At the DD-RSH-CAM level, CdZn2PBr3 (space group Pm, #6) shows a calculated VBM–CBM gap of 3.43 eV.
According to MACE-MPA-0 (machine-learned potential), WSnCaO$_6$ (space group P312, No. 149) has a lowest ω$_{opt}$(Γ) (< 0 if imaginary) of 74.56 cm⁻¹.
At the r2SCAN level, BaAuNaSe$_2$ (space group P2/c, No. 13) shows a static ε$_r$ of 10.4.
According to rVV10, Sn$_2$ZrSe$_6$ (space group R-3, No. 148) has an enthalpy of formation of -0.57 eV atom⁻¹.
At the r2SCAN level, NiCuY$_2$ (space group P4/mmm, No. 123) shows a volume per atom of 20.0 Å^3/atom.
According to r2SCAN, HfZrN2Se (space group C2/m) has a volume per atom of 15.2 Å^3/atom.
At the LDA level, GaGeTe (space group C2/m) (+2.25% uniaxial strain along [100]) (remark: doubtful: differences from other cells or methods may come from unequal k-meshes, smearings or other settings) shows a lowest ω$_{opt}$(Γ) (< 0 if imaginary) of 39.53 cm⁻¹.
According to PBEsol, PdTa (space group P4/nmm, No. 129) (uniaxial strain ε = -0.8% along [100]) has a lowest ω$_{opt}$(Γ) (< 0 if imaginary) of 133.4 cm⁻¹.
According to HSE06, In$_2$Sc$_3$LuN$_6$ (space group P3m1, No. 156) has a calculated VBM–CBM gap of 1.50 eV.
According to r2SCAN, Cd$_2$Cs$_2$BrCl$_5$ (space group Cm, No. 8) (at the lattice parameters of Cs$_2$Pb$_2$BrCl$_5$) has a calculated VBM–CBM gap of 2.96 eV.
At the LDA level, SnCsCO$_3$F (space group P-6m2, No. 187) shows a calculated VBM–CBM gap of 2.49 eV.
At the LDA level, AuLuSi (space group P6$_3$/mmc, No. 194) (remark: doubtful: it includes the strain energy of another functional's geometry) shows an enthalpy of formation of -0.79 eV atom⁻¹.
According to r2SCAN, Pt5Au (space group P4/mmm) has a basal-plane resistivity due to electron-phonon scattering at 300 K of 13.28 μΩ cm, an e-ph resistivity at 300 K (I ∥ c) of 18.00 μΩ cm, an electron-phonon interaction constant lambda of 0.527 and an electron mean free path (EMFP) at 300 K of 6.337 nm.
According to DD-PBE0, K$_2$AsF$_5$ (space group I4mm, No. 107) has a calculated VBM–CBM gap of 9.40 eV.
At the PBEsol level, InPt$_2$MgBa (space group I-4m2, No. 119) (at the lattice parameters of BaMgPt$_2$Al) shows an electrical resistivity at 300 K of 16.1 μΩ cm.
At the PBEsol level, Ga3AlN2P2 (space group R3m) shows a Debye temperature Θ$_D$ from the average sound velocity of 467.1 K.